| formula | space group | system | theory | remark | lowest optical phonon at the zone centre (negative if imaginary) [cm⁻¹] |
|---|---|---|---|---|---|
| BaBiTe2F | No. 12 | - | PET-MAD-S 1.6+D3(BJ) (machine-learned potential) | - | 10.51 |
| Ti3WAl2 | No. 123 | - | PET-OMat-S (machine-learned potential) | - | 136.4 |
| BaLiSeF | No. 129 | - | WC | - | 80.36 |
| ZrRuCoAl | No. 216 | - | DFT-HSE06 | doubtful: the cell isn't fully relaxed | 238.0 |
| Nb3Co2Al3 | P-62m | - | PET-OMat-S (machine-learned potential) | - | 118.8 |
| Sc5AgS8 | F-43m | - | SevenNet-l3i5 (machine-learned potential) | - | 75.13 |
| NbCrMo2C2N2 | No. 164 | - | MACE-MPA-0 (machine-learned potential) | - | 54.93 |
| MgSc2Fe | P4/mmm | +2% biaxial strain in the (001) plane, other dimensions held | DFT-r2SCAN | - | 133.4 |
| YbAu2 | No. 227 | - | PET-OMat-S (machine-learned potential) | - | -43.66 |
| KNaBeGeF6 | R3 | - | PET-MAD-S 1.6+D3(BJ) (machine-learned potential) | - | 57.08 |
| CdO | No. 225 | uniaxial strain ε = +2.25% along [001] | DFT-PBEsol | - | 195.1 |
| Pb6MoW3O18 | No. 146 | - | MACE-MPA-0 (machine-learned potential) | - | 38.32 |
| HgZn3S2Se2 | No. 25 | - | PET-MAD-S 1.6 (machine-learned potential) | - | 24.67 |
| ordered Zr0.2Ti0.8Te2 | No. 164 | - | rVV10 | - | 14.99 |
| Hf2IrAl5 | C2/m | - | PET-OMat-S (machine-learned potential) | - | -89.02 |
| Tl3AgH4 | Imm2 | - | DFT-PBEsol | - | 21.51 |